r2SCAN+rVV10 run on MgAg2SiS4 (I-42m) finished: formation energy per atom = -0.75 eV atom⁻¹
PET-MAD, in a cluster expansion on structures that the potential relaxed and DFT didn't run on CuTi2 (I4/mmm), pair: Cu Ti finished: critical temperature for disordering predicted by a machine-learned interatomic potential's cluster expansion = 1880 K, temperature of complete disorder from a cluster expansion fitted to a machine-learned potential = 1910 K, cluster-expansion ordering energy based on a machine-learned interatomic potential = 114 meV/atom